Computed values

LDA on r²SCAN+rVV10 geometries gives a substrate-free Hf₀.₅Zr₀.₅O₂ film with a thickness of 6 cation layers, cut parallel to the (001) plane of the polar Pca21 crystal (polar axis c, Hf and Zr in alternate planes, at -3% biaxial strain, bare, faces named by its polarization as cut) (remark: not checked against measurements) an energy of the equally strained crystal that it was cut from relative to the bulk monoclinic (P21/c) phase without strain of 86.9 meV per cation.
PBEsol on r²SCAN+rVV10 geometries predicts that a substrate-free ZrO₂ film with a thickness of 8 cation layers, cut parallel to the (011) plane of the polar Pca21 crystal (polar c axis, +1.5% in-plane biaxial strain, unpassivated, face labels refer to the polarization before relaxation) (remark: not checked against measurements) has an energy of the equally strained crystal that it was cut from relative to the bulk monoclinic (P21/c) phase without strain of 73.4 meV per cation.
PBEsol on r²SCAN+rVV10 geometries gives a free-standing (112) slab of tetragonal (P42/nmc) HfO₂ with 8 cation layers (Miller indices referred to a 3.6 × 3.6 × 5.2 Å cell, under +3% biaxial strain, clean surfaces) (remark: not checked against measurements) an energy of the equally strained crystal that it was cut from relative to the bulk monoclinic (P21/c) phase without strain of 178.5 meV per cation.